Computed values

MoS2 monolayer with an O adatom density of 5.7 nm⁻², simulation cell with a 1.40 nm² cross-section parallel to the surface / HSE06//r2SCAN+rVV10 (remark: a rebuilt layer, which a real surface needn't reach) / change in the vacuum level from the unmodified surface, with potentials aligned deep in the slab: 1.85 eV
reaction Mo((CH3)3CN)(N(CH3)2)* → Mo((CH3)3CN)* + N(CH3)2* on Mo(110) / harmonic transition-state theory on optB88-vdW//rev-vdW-DF2 (remark: the same calculation in rev-vdW-DF2 missed its lab check on barriers; a bond is so stretched that an adsorbate may be little more than its pieces; a ligand is bound by another atom than usual) / log10 of the site-normalized backward rate constant in s⁻¹ at unit coverages, 300 °C: 6.1
Si-terminated tetragonal MoSi2(112) surface with one Si atom at 2.5 Å depth replaced by I / rev-vdW-DF2 (remark: metastable, as a structure with a displaced host atom lies lower) / I height above the topmost atoms of the clean surface: -2.34 Å / I off-centering distance: 0.14 Å / distance from the iodine atom to its nearest molybdenum neighbor: 2.62 Å / distance from the iodine atom to its nearest silicon neighbor: 2.75 Å / Bader charge on I: -0.28 e / maximum atomic displacement d_max in the host: 0.54 Å
Si2N2O (Cmc21), B on Si's site next to interstitial H, charge 0, C1 symmetry, atom: the defect's H, with 1 O as neighbours / r2SCAN meta-GGA / ω_E (stiffest axis, all other atoms clamped): 3685 cm-1 / second-highest vibrational wavenumber from the single-atom partial Hessian (all other atoms frozen): 844 cm-1 / ν̃_E (softest axis, all other atoms fixed): 317 cm-1
HfZrO4 (Pc), interstitial H next to interstitial O, polar orthorhombic phase, Hf and Zr in alternate (001) planes, charge 0, spin 1/2, about C1 symmetry, nucleus: Zr with 8 O at 2.08 to 2.25 Å, 2.23 Å from the atom with the most spin / DD-PBE0 on HSE06 geometries (remark: this charge is never the stable one) / C_Q(⁹¹Zr): 23.7 MHz / net unpaired spin inside the atomic Voronoi polyhedron: -0.011 electrons
α-Al2O3 (R-3c), C on Al's site next to interstitial O, in its lowest form at each charge / r2SCAN meta-GGA (remark: not checked against measurements) / trace of the relaxation volume tensor for q = +1, E_F at the VBM: 9.5 Å^3 / relaxation volume (charge state +1, electron reservoir at the CBM): 17.4 Å^3 / dE_f/dε_∥ ((001) biaxial strain, tension positive, charge state +1, E_F = E_VBM): -252 meV/% / dE_f/dε for uniaxial stress ∥ [100] (ε > 0 in tension, q = +1, E_F = E_VBM, min. over orientations): -120 meV/% / strain coefficient of the formation energy (tension positive) for uniaxial loading along [100] with free lateral relaxation, most positive over orientations, charge +1, Fermi level at E_V: -73 meV/%
polar orthorhombic (Pca21) ZrO2 with Sn on 6.25% of the cation sites and uncompensated vacancies on 1.56% of the O sites, stress-free, one quasi-random Zr30Sn2O63 cell / DFT-LDA (remark: not checked against measurements) / a lattice parameter: 5.224 Å / b: 5.008 Å / c-axis lattice parameter: 5.042 Å
isolated neutral B–Nb atom pair, lowest electronic state found, interaction energy divided by the bare nuclear Coulomb repulsion / scalar-relativistic r2SCAN (remark: not checked against measurements) / Coulomb screening factor for atoms 0.4 Å apart: 0.116 / Coulomb screening factor for atoms 0.45 Å apart: 0.0944 / Coulomb screening factor for atoms 0.5 Å apart: 0.0777 / Coulomb screening factor for atoms 0.6 Å apart: 0.0542 / Coulomb screening factor for atoms 0.7 Å apart: 0.0380 / Coulomb screening factor for atoms 0.8 Å apart: 0.0261
nitrided SiO2 layer on the basal faces of 4H-SiC, C atom (bonded to 4 Si at 1.72 to 1.85 Å; 7.1 Å from the defect's centre; 1.8 Å into the 4H-SiC from the interface at the Si face (0001) of 4H-SiC) at interstitial H (charge -1; 5.3 Å into the amorphous SiO2 from the interface at the Si face (0001) of 4H-SiC) in a stack / PBEsol ΔSCF on HSE06 geometries (remark: atoms' shifts narrowly missed their lab check; one small model of the interface; atoms move off their sites) / C 1s core-level shift (CLS) referenced to the average binding energy inside the 4H-SiC with the defect absent: -1.46 eV / C 1s ΔBE (initial-state part, ref. mean BE inside 4H-SiC without the defect): -1.65 eV / screening contribution to the C 1s binding-energy shift, referenced to the average peak position inside the 4H-SiC without the defect: 0.19 eV
t-Hf0.5Zr0.5O2:Ga (P42/nmc) with 6.25% Ga on the cation sublattice and 1.56% charge-compensating V_O on the O sublattice, polar-phase (111) in-plane lattice, ε_∥ = -2%, this phase in its lowest-energy epitaxial orientation, single quasirandom Hf15Zr15Ga2O63 supercell / DFT-LDA (remark: the same calculation in r2SCAN+rVV10 missed its lab check; the tetragonal cell is distorted, and is tetragonal only on average; the cell is held, and may deform if free) / mean static relative permittivity at constant strain: 34.7 / out-of-plane static permittivity at fixed strain, fourfold axis about 55° from the film normal: 44.2 / smallest principal static relative permittivity, strain-clamped: 19.7 / intermediate principal value of the clamped static dielectric tensor: 33.1 / largest principal static relative permittivity ε^S: 51.3
gaseous SiF4(NMe3), name: tetrafluoro(trimethylamine)silicon / B2GP-PLYP-D3(BJ)//ωB97X-D3(BJ) (remark: not checked against measurements; the ion is at best metastable; a dipole-bound anion wouldn't show in this basis) / adiabatic electron affinity EA_ad (anion fragments into a weakly bound complex): -0.85 eV
gas-phase reaction Ru(tmm)(CO)2 + Si(OOH)(OSiH3)3 → RuH(OOSi(OSiH3)3)(tmm)(CO)2, second reactant: a molecular model of a hydroperoxide; surface modeled: silica; tmm: trimethylenemethane / ωB97M-V//ωB97X-D3(BJ) (remark: not checked against measurements) / enthalpy barrier at 298 K with respect to the free reactants on the singlet potential energy surface: 52.0 kJ/mol
amorphous HfO2 surface at a coverage of 6.7 OH per nm², C atom (bonded to 2 H, O and C) of intact adsorbed BuOH, θ = 0.84 nm⁻² / r2SCAN+rVV10 (remark: one small patch, and a learned potential made the glass) / shortest C-H bond distance: 1.09 Å / C-H bond length (max): 1.10 Å / C–O bond length: 1.43 Å / d(C–C): 1.52 Å / height above the topmost non-hydrogen atom of the adsorbate-free surface: 0.0 Å
the gas-phase dissociation Hhfac → CF3C(O)CHC(CF2)OH + F, parent molecule: hexafluoroacetylacetone (enol) / PBE0-D3(BJ)//ωB97X-D3(BJ) (remark: not checked against measurements) / bond dissociation energy at 0 K: 4.59 eV
amorphous indium gallium zinc oxide with an atomic ratio of In:Ga:Zn = 5:1:6, O atom (neighbours Zn at 2.01 Å (which has 4 O), In at 2.14 Å (5 O), In at 2.23 Å (5 O), In at 2.32 Å (6 O)), non-defective cell, melt-quench realization 4 / LAK ΔSCF on r2SCAN geometries (remark: not checked against measurements; a learned potential made the glass) / O 1s BE shift vs. mean O BE of the defect-free film: -0.21 eV
the gas-phase dissociative electron attachment e⁻ + Si(vinyl)Cl2 → Si(vinyl)Cl⁻ + Cl / ωB97M-V//ωB97X-D3(BJ) (remark: not checked against measurements) / thermodynamic threshold energy at 0 K: 2.11 eV
CH3C(CH)NCCH2* → CH3CCH* + CH2CN* on Si-terminated CoSi2(111) / rev-vdW-DF2 (remark: this method missed its lab check) / forward activation barrier from the adsorbed reactant: 1.18 eV
Mo(HF)(NH)F on Mo/N-terminated β-Mo2N(001) / rev-vdW-DF2 (remark: this method missed its lab check; some starts fell apart, so it may be short-lived) / reaction energy to form it from solid molybdenum and gaseous HF, NH3 and H2: -1.86 eV
flake-C10 adsorbed on Rh(211), flake-C10: two fused rings of six bare carbon atoms / RPBE//rev-vdW-DF2 (remark: the same calculation in rev-vdW-DF2 missed its lab check) / formation energy w.r.t. CH4(g) + H2(g): 19.58 eV
planar-constrained hexagonal h-GaN with 4.17% of the cations replaced by Zn and 4.17% by Si, stress-free, Ga44Zn2Si2N48 SQS supercell, one configuration / r2SCAN+rVV10 / CN_eff(Ga): 3.5 / average length of bonds to Ga: 1.936 Å / CN_eff(Zn): 3.3 / average length of bonds to Zn: 1.978 Å / CN_eff(Si): 4.0 / average length of bonds to Si: 1.822 Å
bare TiN(100) slab, reaction [C2H6N]* + Ru(EtCp)(dmpd) → dmpd* + [C2H6N]Ru(EtCp) (Ru(EtCp)(dmpd) = (2,4-dimethylpentadienyl)(ethylcyclopentadienyl)ruthenium) at a full inhibitor layer of bis(dimethylamino)dimethylsilane (bound by SiMe2(NMe2)2 → SiC4H12N* + C2H6N*; 1.1 per nm²), cell footprint 1.78 nm² / rev-vdW-DF2//r2SCAN+rVV10 (remark: not checked against measurements; a higher saddle may lie on the way; a structure isn't fully relaxed; from a constrained structure, not a true saddle; its electronic state is in doubt; the true top may be higher) / reaction barrier from the adsorbed state: 3.95 eV
tetragonal lead titanate (P4mm, tetragonal), lead-site arsenic (As_Pb) / HSE06 hybrid DFT (remark: the host's gap is unsure; this method missed its lab check) / (0/+1) CTL above the VBM: 2.77 eV / (0/+1) CTL below the CBM: 0.38 eV
polar orthorhombic zirconia, zirconium-site cerium (Ce_Zr) / DD-RSH-CAM (remark: less sure for a partly filled d or f shell; the carriers may be the host's own; a charge may not be stable; not checked against measurements) / (0/+2) CTL above the VBM: 1.41 eV / (0/+2) CTL below the CBM: 5.06 eV / (-3/-1) CTL above the VBM: 5.91 eV / (-3/-1) CTL below the CBM: 0.56 eV
amorphous In-Zn oxide (In:Zn = 2:1), In atom (with a share of the trapped electrons; neighbours O at 2.08, 2.09, 2.24 and 2.29 Å; nearest metal Zn at 2.58 Å; 1.68 Å from the defect) at an O vacancy (charge 0; the missing O was bonded to 3 In and 1 Zn; nearest metals In at 1.7 Å, Zn at 1.8 Å, In at 2.2 Å, In at 3.0 Å and In at 3.3 Å) / LAK ΔSCF on r2SCAN geometries (remark: not checked against measurements; a learned potential made the glass; it may ionize in a larger cell) / In 3d BE shift vs. mean In BE of the defect-free film: -1.04 eV